Simulation summary

compound; case; theory; remark; result
Al(N(CH3)2)2(Me-amd)/NiAl(110) (Al/Ni-terminated); Me-amd: N,N'-dimethylacetamidinate; r2SCAN+rVV10//rev-vdW-DF2; the same calculation in rev-vdW-DF2 missed its lab check on binding energies; "G_ads (harmonic), 10 Pa, 300 °C -0.22 eV; G_ads (harmonic), 10 Pa, 400 °C 0.17 eV"
Al(N(CH3)2)2Cl adsorbed on Al/Cu-terminated θ-CuAl2(101); -; RPBE//rev-vdW-DF2; the same calculation in rev-vdW-DF2 missed its lab check on binding energies; "G_ads (harmonic), 10 Pa, 200 °C 0.66 eV; G_ads (harmonic), 10 Pa, 300 °C 0.98 eV; G_ads (harmonic), 10 Pa, 400 °C 1.29 eV"
AlCl2I* on Al/Cu-terminated η2-CuAl(001), Miller indices in the b < c < a setting; -; rev-vdW-DF2; this method missed its lab check on binding energies; "G_ads (harmonic), 10 Pa, 200 °C -0.94 eV; G_ads (harmonic), 10 Pa, 300 °C -0.66 eV; G_ads (harmonic), 10 Pa, 400 °C -0.40 eV"
CH4/Rh(100); -; optB88-vdW//rev-vdW-DF2; the same calculation in rev-vdW-DF2 missed its lab check on binding energies; "G_ads (harmonic), 10 Pa, 200 °C 0.59 eV; G_ads (harmonic), 10 Pa, 300 °C 0.74 eV; G_ads (harmonic), 10 Pa, 400 °C 0.89 eV"
HF at Al-terminated ZrAl3(110) (D0₂₃ phase); -; rev-vdW-DF2; "this method missed its lab check on binding energies; some starts fell apart, so it may be short-lived"; "G_ads (harmonic), 10 Pa, 200 °C 0.68 eV; G_ads (harmonic), 10 Pa, 300 °C 0.88 eV; G_ads (harmonic), 10 Pa, 400 °C 1.08 eV"